compound & symmetry & theory & remark & average volume per atom [Å^3/atom] \\
\hline
cubic HfZr3Mn4Rh4Ge4 & P-43m & r2SCAN meta-GGA & - & 14.6 \\
ZrTaCo4 & F-43m & r2SCAN meta-GGA & doubtful & 13.4 \\